Simulation summary

According to r2SCAN+rVV10, the reaction HfCp(NMe2)3 → Hf(C5H5)(NMe2)2* + NMe2* (HfCp(NMe2)3 = (cyclopentadienyl)tris(dimethylamido)hafnium) at a full inhibitor layer of acetylacetone (enol) (bound by Hacac → C5H7O2* + ½ H2; 2.5 per nm²), less one molecule per cell, on clean Ru(0001) surface (in-plane cell area 1.57 nm²) (remark: not checked against measurements) has an energy of the adsorbed products relative to the separated reactants of 0.10 eV.

At the r2SCAN+rVV10//rev-vdW-DF2 level, the elementary step HCOOH* + Br* → HCOO* + HBr* on Mo(110) (remark: not checked against measurements) shows an energy change of the surface reaction, each species adsorbed on its own of 1.54 eV.